{"formula": "commensurately grown Si₀.₅Ge₀.₅ on the (001) surface of silicon", "case": "Ge atom (bonded to 3 Si at 2.41 to 2.43 Å; 2.1 Å from the defect's centre; 1.9 Å into the Si0.5Ge0.5 from the interface) at a Si vacancy (charge -2; 0.7 Å into the Si0.5Ge0.5 from the interface) in a stack", "xc": "r²SCAN ΔSCF on HSE06 geometries", "remark": "atoms' shifts narrowly missed their lab check; one small model of the interface", "Ge 2p BE shift (reference: mean line position inside defect-free Si₀.₅Ge₀.₅) [eV]": -1.27}